Computed values

formula, symmetry, method, bulk elastic modulus [GPa]
Hf₅Ge₃N, P6₃/mcm, r2SCAN, 165
AgCdAlTe₃, C222₁, r2SCAN+rVV10, 47
MgGa₁₀O₁₆, R3m, r2SCAN, 188
LaBiSe, P4/nmm, r2SCAN, 62